| Formula | System | Method | Remark | Result |
|---|---|---|---|---|
| amorphous HfO2 film surface with an areal OH density of 6.7/nm² | reaction O-H* + Mo(NMe2)4 → O-Mo(NMe2)3* + HNMe2 (Mo(NMe2)4 = tetrakis(dimethylamido)molybdenum), 1.19 nm² periodic slab, gas held at 10 Pa | transition-state theory on ωB97M-V//r2SCAN+rVV10 | r2SCAN+rVV10 missed its lab check on sticking probabilities; a spin crossing wasn't calculated; a structure isn't fully relaxed; its electronic state is in doubt; one patch of a glass that a learned potential made; the path was followed in a higher electronic state | Arrhenius activation energy of the reaction from the adsorbed state at 250 °C 0.21 eV; common logarithm of the forward reaction rate coefficient (per second, from the adsorbed state) at 250 °C 11.2 |
| methylated amorphous SiO2 (a model of SiOCH), with 2.8 Si-CH3 and 1.4 OH per nm², carrying the product of O-H* + MoCp2H2 → O-MoH2(C5H5)* + CpH | reaction MoH2(C5H5)* + H2 → MoH3* + CpH, 1.45 nm² periodic slab, gas held at 10 Pa | transition-state theory on optB88-vdW//r2SCAN+rVV10 | not checked against measurements; a higher saddle may lie on the way; an unconfirmed saddle; one patch of a glass that a learned potential made; the slab may have a lower form | Arrhenius activation energy of the reaction from the adsorbed state at 250 °C 0.80 eV; common logarithm of the forward reaction rate coefficient (per second, from the adsorbed state) at 250 °C 4.8; log10 of the reaction probability per impingement at T = 250 °C -28.0 |
| TiN(111), with a full layer of O in the places of the next N, and H on one O in three | reaction O-H* + Ru(EtCp)2 → O-Ru(EtCp)* + EtCpH (Ru(EtCp)2 = bis(ethylcyclopentadienyl)ruthenium) at a full inhibitor layer of 3-hexyne (bound by hexyne + H* → C6H11*; 3.1 per nm²), 1.62 nm² cell, gas at 10 Pa | transition-state theory on optB88-vdW//r2SCAN+rVV10 | not checked against measurements; from a constrained structure, not a true saddle; with estimated vibrations | Arrhenius activation energy of the reaction from the adsorbed state at 250 °C 5.15 eV; common logarithm of the forward reaction rate coefficient (per second, from the adsorbed state) at 250 °C -36.1; log10 of the reaction probability per impingement at T = 250 °C -47.5 |
| Cu(111) (clean surface) | reaction HfCp(OMe)3 → Hf(C5H5)(OMe)2* + OMe* (HfCp(OMe)3 = (cyclopentadienyl)trimethoxohafnium) at a full inhibitor layer of acetic acid (bound by AcOH → C2H3O2* + ½ H2; 6.7 per nm²), 1.48 nm² periodic slab, gas held at 10 Pa | transition-state theory on optB88-vdW//r2SCAN+rVV10 | not checked against measurements; an unconfirmed saddle; the inhibitors move aside, over an unknown barrier; with estimated vibrations | Arrhenius activation energy of the reaction from the adsorbed state at 250 °C 2.10 eV; common logarithm of the forward reaction rate coefficient (per second, from the adsorbed state) at 250 °C -9.7; base-10 logarithm of the reverse rate coefficient in s⁻¹ at 250 °C -2.4; log10 of the reaction probability per impingement at T = 250 °C -23.2 |
| Ru(0001) (clean surface) | reaction Ni(dmap)2 → C10H23N2NiO2* + H* (by C-H scission; Ni(dmap)2 = bis(1-dimethylamino-2-propoxo)nickel), 1.57 nm² periodic slab, gas held at 10 Pa | transition-state theory on rev-vdW-DF2//r2SCAN+rVV10 | this method missed its lab check on sticking probabilities; its electronic state is in doubt; the adsorbed molecule has a nearly broken bond; with estimated vibrations | Arrhenius activation energy of the reaction from the adsorbed state at 250 °C 0.33 eV; common logarithm of the forward reaction rate coefficient (per second, from the adsorbed state) at 250 °C 9.8 |
| W(110) (clean surface) | reaction CH3S* + H2O → MeSH + OH* at a full inhibitor layer of methanethiol (bound by MeSH → CH3S* + ½ H2; 8.1 per nm²), 1.48 nm² periodic slab, gas held at 10 Pa | transition-state theory on r2SCAN+rVV10 | this method missed its lab check on layers' densities and losses; a higher saddle may lie on the way; other bonds change too | Arrhenius activation energy of the reaction from the adsorbed state at 250 °C 1.37 eV; log10 of the attempt frequency for reaction from the adsorbed state in s⁻¹ at 250 °C 11.1; common logarithm of the forward reaction rate coefficient (per second, from the adsorbed state) at 250 °C -2.2; base-10 logarithm of the reverse rate coefficient in s⁻¹ at 250 °C 12.6; log10 of the reaction probability per impingement at T = 250 °C -15.1 |